Calculated properties

Calculations on the etch step (*O)3SiF + CF2(g) → (*O)2SiF-CF2-*O (CF2 inserting into the Si-O back bond) on hydroxylated (101) face of α-cristobalite (SiO2) bearing 4.9 Q³ silanols per nm² (A_cell = 1.63 nm²) with r2SCAN+rVV10 yield a length of the new Si-C bond in the product of 1.89 Å and a length of the new O-C bond in the product of 1.35 Å.
Calculations on the reaction SiCl3CH3(g) → SiCl2CH3* + Cl* (dissociative adsorption; SiCl2CH3 goes to the C atom and Cl to the Si atom) at an atom of a step's edge and a top atom bonded to it (bare Si and bare C) on H-precovered 4H-SiC(000-1) surface with bilayer steps, bare only where the reaction needs open sites (in-plane supercell area 2.62 nm²) with r2SCAN+rVV10 yield a length of the new Si-C bond in the product of 1.87 Å and a length of the new Cl-Si bond in the product of 2.12 Å.